At the ωB97M-V/SMD//B3LYP-D4 with no outer waters level, [Cr(CH3N5)(OH)(H2O)4]²⁺ in aqueous solution (octahedral, quartet, ligand bound by 1 ring N, protonated at ring N; ligand, in any protonation state: 5-aminotetrazolate) shows an intrinsic atomic orbital charge on Cr of 1.53 e, an intrinsic atomic orbital charge on the 5-aminotetrazolate ligand of 0.25 e, a mean intrinsic atomic orbital charge per water ligand of 0.18 e, an intrinsic atomic orbital charge on the hydroxide ligand of -0.51 e, an intrinsic atomic orbital charge on the most positive H of 0.448 e and a spin population on Cr of 2.92.
At the ωB97M-V/SMD//B3LYP-D4 with no outer waters level, [CrCl3(H2O)3] in aqueous solution (octahedral coordination, spin quartet) shows an intrinsic atomic orbital charge on Cr of 1.33 e, a mean intrinsic atomic orbital charge per Cl ligand of -0.61 e, a mean intrinsic atomic orbital charge per water ligand of 0.17 e, an intrinsic atomic orbital charge on the most positive H of 0.442 e and a spin population on Cr of 2.95.
According to ωB97M-V/SMD//B3LYP-D4 with no outer waters, aqueous [Cr(NH3)3(H2O)3]³⁺ (octahedral, quartet) has an intrinsic atomic orbital charge on Cr of 1.55 e, a mean intrinsic atomic orbital charge per ammonia ligand of 0.29 e, a mean intrinsic atomic orbital charge per water ligand of 0.20 e, an intrinsic atomic orbital charge on the most positive H of 0.451 e and a spin population on Cr of 3.05.